First-principles data

Within PBEsol on HSE06 geometries, the nitrogen-hydrogen pair (N_O–H_i) in HfSiO4 (hafnium silicate) (space group I4_1/amd) (charge -1, spin 1/2, about C1 symmetry, nucleus: H with 1 N at 1.03 Å and 1 Hf at 2.39 Å, part of the defect, 2.98 Å from the atom with the most spin) (remark: this charge is never the stable one; not a gapped ground state in this method) is found to have a ¹H isotropic hyperfine coupling constant of 4.50 MHz, a T(¹H) (A∥ = A_iso + 2T) of 2.00 MHz and a spin density integrated over the atom's Voronoi cell of 0.011 electrons.

Within ωB97M-V//PBE0-D3(BJ), the gas-phase reaction Sb(OEt)3 → Sb(OH)(OEt)2 + C2H4 (remark: not checked against measurements) is found to have a ΔrH(298 K) of 54.1 kJ/mol, a reaction Gibbs free energy at 298 K and 1 bar of 6 kJ/mol, a reaction Gibbs free energy at 500 K and 1 bar of -29 kJ/mol and a reaction Gibbs free energy at 700 K and 1 bar of -65 kJ/mol.

Within B2GP-PLYP-D3(BJ)//ωB97X-D3(BJ), the AlBr2⁻ + Cl dissociation channel of electron attachment to an isolated AlClBr2 molecule (remark: not checked against measurements) is found to have a reaction threshold energy from thermochemistry at 0 K of 2.41 eV.

Within optB88-vdW//r²SCAN+rVV10, the reaction MeSO3H → O3SMe* + H* (by O-H scission, opening one of the surface's Si-N bonds; MeSO3H = methanesulfonic acid) on amorphous Si3N4 with 4.3 NH2 and 4.3 NH per nm² (1.16 nm² cell) (remark: r2SCAN+rVV10 missed its lab check on barriers; a higher saddle may lie on the way; its edge-sharing tetrahedra may be unusually reactive; one patch of a glass that a learned potential made; the slab has a lower form) is found to have an ETS relative to the separated reactants of -1.29 eV and a highest barrier measured from an on-path minimum of 0.36 eV.

Within r²SCAN+rVV10, the reaction HfCp(NMe2)3 → C11H22HfN3* + H* (by C-H scission; HfCp(NMe2)3 = (cyclopentadienyl)tris(dimethylamido)hafnium) at a full inhibitor layer of benzenethiol (bound by PhSH → C6H5* + S* + ½ H2; 2.0 per nm²), less one molecule per cell, on clean W(110) (cell footprint 1.48 nm²) is found to have a Bader partial charge on the reacting W atom in the transition-state structure of 0.23 e, a Bader partial charge on the reacting C atom in the transition-state structure of -0.41 e and a Bader partial charge on the reacting H atom in the transition-state structure of -0.10 e.

The 98 O atoms in amorphous In-Ga-Zn oxide (In:Ga:Zn = 3:1:1) (defect-free, quenched sample 3) was studied in r²SCAN (remark: not checked against measurements; a learned potential made the glass), where its site-to-site standard deviation of the initial-state oxygen 1s core-level shift equals 0.33 eV, its lowest initial-state O 1s BE shift relative to the site average equals -0.61 eV and its maximum initial-state O 1s CLS (site BE minus the atoms' mean BE) equals 0.94 eV.

gaseous IrBr (name: iridium monobromide) was studied in ωB97M-V without VV10//ωB97X-D3(BJ), where its total dipole moment equals 3.26 D.

the Lu-Pb compound LuPb3 (space group Pm-3m) (r2SCAN-relaxed structure) was studied in LAK, where its product of bulk resistivity and electron mean free path, ρ₀λ, for constant mean free path equals 9.90 ×10⁻¹⁶ Ω m².

one N atom replacing one O atom in a-InGaZnO4 at a reduced density of 4.75 g/cm³ (n-type limit (EF at the CBM), chemical potentials set by ½N2 and ½O2, original first shell of the O site: Ga at 1.82 Å, In at 2.15 and 2.16 Å) was studied in HISS (remark: a learned potential made the glass; not checked against measurements, and a related check on crystals missed; a single hole may be bound too weakly; one site in one model), where its E_f (q = 0) equals 4.61 eV.

the dissociation of adsorbed Mo(NH3)(OH) into adsorbed Mo(NH2)(OH) and H on Mo/N-terminated β-Mo2N(001) was studied in harmonic transition-state theory on rev-vdW-DF2 (remark: this method missed its lab check on barriers; the program warned about an electronic state), where its log10(k_rev/s⁻¹) at 300 °C, per site at unit coverages equals -2.3.

Within r²SCAN+rVV10, SnCl4 adsorbed on dehydrated surface of amorphous SiO2 bearing strained, exposed Si centers and 1.4 free OH groups per square nanometer (cell footprint 1.45 nm²) (remark: not checked against measurements; one patch of a glass that a learned potential made; the slab has a lower form) is found to have an adsorption energy for molecular (undissociated) adsorption, negative if favourable of -0.89 eV.

Within GGA-PBEsol, substitutional chlorine on the aluminum site in Al-W compound Al5W (space group P6_322) (aluminum site at Wyckoff position 2b) (remark: not checked against measurements) is found to have a relative formation energy of Cl (most stable site = 0) under extreme Al-rich conditions, at which a native defect forms at no energy cost of 1.62 eV, a relative formation energy of Cl (most stable site = 0) under extreme W-rich conditions, at which a native defect forms at no energy cost of 0.51 eV and an E_f − E_f,min for Cl sites at mid-range chemical potentials of 0.51 eV.

Within r²SCAN+rVV10, the reaction PH3(g) → PH2* + H* (dissociative adsorption; PH2 goes to the Ge atom and H to the P atom) at the two atoms of one dimer (bare Ge and bare P) on clean Ge(001)-2×1 (2.56 nm² cell) (remark: this method missed its lab check on barriers) is found to have an ETS relative to separated reactants of -0.07 eV and an activation energy for the back reaction of 1.24 eV.

Within r²SCAN+rVV10, the reaction Si-CH3 + HCl → Si-Cl + CH4 of one molecule with one Si-CH3 bond in Si27C18O45H54 model of organosilicate glass (SiCOH) with a methyl-to-silicon ratio of 2:3 (minimum from a search over such bonds) (remark: barely checked against measurements; the glass is a bond-switching model; probably about 0.2 eV too low, to judge by coupled cluster on molecules) is found to have an energy of the transition state with respect to the separated reactants (free molecule and glass) of 1.27 eV.

Within detailed balance with unit sticking on optB88-vdW//rev-vdW-DF2, SiO on Si-terminated Mo3Si(110) (remark: the same calculation in rev-vdW-DF2 missed its lab check on binding energies) is found to have a log10 of the desorption rate constant in s⁻¹ at 200 °C of -9.8, a log10 of the desorption rate constant in s⁻¹ at 300 °C of -5.3 and a log10 of the desorption rate constant in s⁻¹ at 400 °C of -2.1.

A freestanding (111) thin film (t = 0.62 nm) of Cu (copper) (space group Fm-3m) (slab of 3 atomic layers, ordered O adlayer (9 atoms/nm²) on the top surface, 300 K, transport along [1-21]) was studied in r²SCAN (remark: not checked against measurements; magnetic here, unlike the bulk, perhaps spuriously; functionals differ widely on its moments), where its width-normalised Sharvin conductance GSh/W equals 6.50 G₀/nm, its ballistic conductance per unit area equals 0.813 ×10¹⁵ S/m², its ballistic conductance per unit area relative to bulk equals 0.721, its σ/σ_bulk (same constant τ) equals 0.441, its relative contribution of the majority spin channel to the total ballistic conductance equals 58 % and its ballistic conductance relative to the clean film along the same crystal direction equals 0.683.

the gas-phase dissociative electron attachment e⁻ + TaF5(NCMe) → TaF5⁻ + MeCN (NCMe: acetonitrile) was studied in B2GP-PLYP-D3(BJ)//ωB97X-D3(BJ) (remark: not checked against measurements), where its reaction threshold energy from thermochemistry at 0 K equals -0.06 eV.

an unsupported 8-cation-layer (011) slab cleaved from ferroelectric o-HfO2 (Pca21) (c as the polar axis, 1 O removed from each side per 37 Å² cell, 2 F added for every O removed) was studied in r²SCAN+rVV10 (remark: not checked against measurements; it may have no barrier to the lower form; only metastable), where its ratio of mid-film to bulk polar displacement along the bulk polar direction equals 37 %, its in-plane polar displacement of cations relative to anions at the film centre (magnitude) equals 0.102 Å and its polar cation shift u⊥ w.r.t. anions (film center, toward the + face) equals 0.051 Å.

Mg at the coincidence interface of Cu(111) with Ta-terminated trigonal Ta2N(0001) (one solute atom per 0.72 nm², matched at 13:9 surface cells, rotated by 13.9°, Ta2N strained by -1.2% and -1.2%) was studied in GGA-PBEsol (remark: not checked against measurements; an idealized interface, with no sites tried inside the Ta2N), where its E_seg at the most favorable segregation site, relative to a substitutional site in bulk Cu (negative if bound) equals -0.14 eV.

Within r²SCAN+rVV10, a zero-bias junction of w-AlN(0001) with Ti-terminated TiN(111) on both sides (8 cation planes thick, rock-salt TiN strained to fit the film, abrupt single-domain model, at the interface that the polarization points toward) (remark: not checked against measurements; the film reconstructed here) is found to have a d_int (last cation plane of the film to first plane of the electrode) of 2.26 Å, an electrode rumpling (first atomic layer) of 0.00 Å, a Bader charge summed over the near half of the electrode, per interface area of 4.60 e/nm², an average Bader charge per N atom in the film's outermost N layer of -2.41 e and a maximum protrusion of film nitrogen beyond the film's outermost cations of -0.63 Å.

P42/nmc tetragonal ZrO2, Ca on 3.12% of cation sites, compensating O vacancies on 1.56% of O sites (in-plane lattice fixed to the polar phase's (111) plane at +1% biaxial strain, most stable orientation of this phase, one Zr31CaO63 special quasirandom structure) was studied in r²SCAN+rVV10 (remark: not checked against measurements), where its average ion-clamped dielectric constant ε∞ equals 5.02.

the electron-induced dipolar dissociation of gaseous GeH2(CF3) into H⁻ and GeH(CF3)⁺ was studied in ωB97M-V//ωB97X-D3(BJ) (remark: not checked against measurements), where its reaction threshold energy from thermochemistry at 0 K equals 10.90 eV.

Within r²SCAN, Ta at the Σ13 (431)[-111] symmetric tilt grain boundary in bcc Mo (substituting for Mo 3.5 Å from the boundary plane, one solute atom per 1.01 nm²) (remark: this method missed its lab check) is found to have a solute segregation energy, referenced to a substitutional site in bulk Mo (negative values favour segregation) of 0.07 eV.

Within transition-state theory on r²SCAN+rVV10, the reaction C=C + H2O → C(OH)-CH of one molecule with one C=C bond in hydrogenated amorphous carbon (a-C:H) with 36% H (modelled as C96H54) (at one 1.35 Å bond picked for a low transition state, with the attacked C bonded to 3 C, and the double bond's other C to 3 C at angles of 109° and 115° to the bond) (remark: not checked against measurements; the glass is a bond-switching model; may be several orders of magnitude too high; no tunnelling or back reaction) is found to have a lg k at 25 °C (rate constant k in s⁻¹, reactant molecule already beside the bond) of -17.4 and a log₁₀ k_eff (effective rate per bond in s⁻¹, equilibrium with 1 bar gas, 25 °C) of -21.9.